* *SiHCH3 → *SiCH3 + *H on Mo5Si3(110) (Si-terminated): optB88-vdW//rev-vdW-DF2 (remark: the same calculation in rev-vdW-DF2 missed its lab check) activation energy from the adsorbed reactant 0.33 eV
* H2O_ad + Cl_ad → HCl_ad + OH_ad on HfSi(210) (Si-terminated, b < c < a): harmonic transition-state theory on r²SCAN+rVV10//rev-vdW-DF2 (remark: the same calculation in rev-vdW-DF2 missed its lab check on barriers; freeing the products takes more than this barrier; no saddle was found on the path; a reactant or product has no intact minimum) log10 of the forward rate constant in s⁻¹ at 200 °C, per site at unit coverages 1.5, log10 of the forward rate constant in s⁻¹ at 300 °C, per site at unit coverages 3.7, log10 of the forward rate constant in s⁻¹ at 400 °C, per site at unit coverages 5.4
* oxidation of the Ga–P bond in the GaP cluster model Ga(OH)2(H2O)-PH2 by H2O2 in aqueous solution, 1 further explicit water, etchant at 1 mol/L, multistep oxidation: ωB97M-V/SMD//B3LYP-D4 (remark: this method missed its lab check; includes the metal's uptake of water; the metal may hold too few waters) relative electronic energy of the pre-reactive complex (separated reactants set to zero) -62.0 kJ mol⁻¹, electronic energy of the first transition state (Ga-O bond formation) relative to the separated reactants -24.0 kJ mol⁻¹, ΔEel(INT1, bond intact, new non-aqua ligand on the metal) vs. separated reactants -36.2 kJ mol⁻¹, relative electronic energy of TS2 (3 H transfers, separated reactants as zero) 36.4 kJ mol⁻¹, electronic energy ΔE of intermediate 2 measured from the isolated reactants, with the bond retained and a new non-aqua ligand on the metal -28.8 kJ mol⁻¹, ΔEel(separated reactants → product complex) -400.7 kJ mol⁻¹
* a-InGaZnO4 (cooling rate 3 K/ps), O atom (neighbours Ga at 1.95 Å (which has 4 O), In at 2.16 Å (5 O), In at 2.25 Å (5 O), In at 2.34 Å (6 O)), defect-free, quenched sample 7, 1 eV broadening, energy scale calibrated to ZnO's measured peak: r²SCAN with a full core hole (remark: such values missed their lab check; a learned potential made the glass) onset energy of the oxygen K-edge NEXAFS spectrum at the 0.25 Mb level 532.25 eV, O K-edge XAS intensity-weighted average energy (IWAE, 528–548 eV) 537.99 eV, location of the 1st of 2 maxima in the O K-edge absorption cross-section 533.7 eV, O K-edge NEXAFS peak energy (2nd peak out of 2) 539.3 eV
* a free-standing (010) film of 6 cation layers cut from polar orthorhombic (Pmn21) HfO2, indexed on a 3.4 × 5.1 × 3.8 Å cell, with 1 H2O taken up on each face per 26 Å² cell: r²SCAN+rVV10 (remark: not checked against measurements) formation energy relative to monoclinic P21/c bulk and gas-phase H2O at 0 K 257.9 meV per cation, energy of the uncleaved crystal above the bulk monoclinic phase (space group P21/c) 109.9 meV per cation
* ZnO:Nb (P6₃mc) with [Nb] = 5.9×10²⁰ cm⁻³ (1.39% of Zn sites), periodic array of neutral dopants, at the undoped r2SCAN lattice, site symmetry m, no spin-orbit coupling: TASK on r²SCAN geometries (remark: the same calculation in HSE06 missed its lab check; another form is close in energy, and other methods may prefer it) calculated band gap change of the undoped host at the same electron concentration in a jellium background -0.061 eV, increase in the optical gap ΔEg,opt (undoped host, equal electron density in jellium) 1.230 eV, optical effective mass for the same electron doping modelled by a uniform neutralising background instead of dopants 0.458 m₀, unscreened plasma frequency of the undoped host with the same number of electrons in a jellium background 1.88 eV
* AlCl3* dissociation to AlCl2* + Cl* at the (100) surface of rhodium: rev-vdW-DF2 (remark: this method missed its lab check; it probably has a faster way to split) activation energy from the adsorbed reactant 0.09 eV, apparent activation energy relative to the gas-phase reactant -2.32 eV
* Ge at the coincidence-site interface formed by Ru(0001) and low (α) quartz SiO2(0001) with O termination, substituting on the most compressed Ru site, one solute atom per 0.82 nm², matched at 13:4 surface cells, rotated by 13.9°, SiO2 strained by -0.9% and -0.9%: r2SCAN (remark: not checked against measurements; an idealized interface, with no sites tried inside the SiO2) E_seg relative to a substitutional site in bulk Ru (negative if bound) -0.92 eV
* bare Ru(0001) substrate, ordered monolayer of the amine C10H6F17N (R-NH2 → RNH2*, R = 1H,1H,2H,2H-perfluorodecyl): rev-vdW-DF2 (remark: not checked against measurements; a small difference, which magnifies errors) reaction energy per additional molecule as coverage goes from 2.27 to 2.65 nm⁻² (negative if favourable) -2.1 eV, reaction energy per additional molecule as coverage goes from 2.65 to 3.17 nm⁻² (negative if favourable) -1.4 eV
* fluorinated (-111) surface of monoclinic ZrO2 with 18.0 F atoms per nm², reaction Zr* + 4 F* + 2 PEt3(g) → Zr vacancy + ZrF4(PEt3)2(g) at a top Zr atom (originally bonded to 6 F; already out on the surface, 6.4 Å from its lattice site), in a rebuilt form of the surface, 1.33 nm² cell: HSE06-D3(BJ)//r²SCAN+rVV10 (remark: not checked against measurements; the surface has many rebuilt forms, and lower ones may exist; the surface is metastable, as it has a lower form) overall reaction energy, normalized per atom removed 0.62 eV
* diffusion of the pair of substitutional Ge and a vacancy on Al sites along the Σ5 (210)[001] symmetric tilt grain boundary in L12 Al3Sc: PBEsol (remark: not checked against measurements) Em along [001] 1.01 eV, Em along [1-20] 1.01 eV, lowest-direction migration energy relative to bulk -0.14 eV, migration barrier in the easiest direction minus the bulk's, plus the segregation energy -1.42 eV
* reaction of Al(NH2)2F with NH3 to form Al(NH2)3 and HF in the gas phase: collision-limit rate theory on ωB97M-V//ωB97X-D3(BJ) (remark: this method missed its lab check on rates; no saddle was found, and the real rate may be far lower) upper limit to log₁₀ k at 100 °C (high-pressure limit, k in cm³ molecule⁻¹ s⁻¹) -23.9, upper limit to log₁₀ k at 200 °C (high-pressure limit, k in cm³ molecule⁻¹ s⁻¹) -20.8, upper limit to log₁₀ k at 300 °C (high-pressure limit, k in cm³ molecule⁻¹ s⁻¹) -18.8, upper limit to log₁₀ k at 400 °C (high-pressure limit, k in cm³ molecule⁻¹ s⁻¹) -17.3